With DFT (r2SCAN), we obtain for MgZn2SSe2 (space group P3m1, trigonal) an E_form of -1.11 eV/atom. Calculations on LaLuO3 (space group R-3c) with DFT-PBEsol (remark: doubtful: it includes the strain energy of another functional's geometry) yield an E_form of -3.49 eV/atom. With SevenNet-l3i5 (machine-learned potential), we obtain for Ca2SnTiO6 (space group P4/mmm) an E_form of -2.57 eV/atom. With DFT-PBEsol, we obtain for AlNbO4 (space group P-4m2, tetragonal) an E_form of -2.73 eV/atom.